tetragonal Fe-Rh-Au compound Fe$_{2}$RhAu in P4/mmm, neutral $\mathrm{V_{Au}}$, 32-atom cell, from the pure elements
functional: TM
remark: doubtful: it includes the strain energy of another functional's geometry
formation energy: 2.43 eV

rhombohedral magnesium gallium tin oxide MgGa$_{2}$SnO$_{6}$ in R3, neutral $\mathrm{Sn_{Ga}}$ (site 1 of 2), 40-atom cell
functional: DFT-PBEsol
calculated widest gap near the Fermi level: 2.328 eV
calculated gap between filled and empty levels: 0.000 eV

Pb2Bi2S3Po2 in P-3m1, neutral He interstitial, 36-atom cell, from the pure elements
functional: rVV10
formation energy: 0.48 eV

TiCo2Al3 in P4/mmm
functional: MACE-MPA-0 (machine-learned potential)
remark: without LO-TO splitting
highest zone-center phonon: 364 cm-1

cubic titanium diselenide (001) in Fd$\bar{3}$m, 7.5 Å film
functional: DFT-r2SCAN
ionization potential: 5.57 eV

AgCu5 in P4/mmm, (110) surface, 3.7 Å film
functional: EAM (force field)
surface energy: 1.26 J/m2

CsCl-type VRu, $\mathrm{Fe_{V}}$, 6.25% Fe
functional: DFT-PBEsol
density of states within about 0.4 eV of the Fermi level: 1.375 states/eV per atom
spin polarisation near the Fermi level: -8.70 %
net spin moment of the cell: 2.306 μB
largest spin moment on one atom: 2.698 μB

monoclinic manganese bismuth sulfide MnBi$_{2}$S$_{4}$ in C2/m, neutral $\mathrm{V_{Bi}}$ (7-fold site), 28-atom cell
functional: optB86b-vdW
remark: not the ground state
net spin moment of the cell: 17 μB
largest spin moment on one atom: 4.197 μB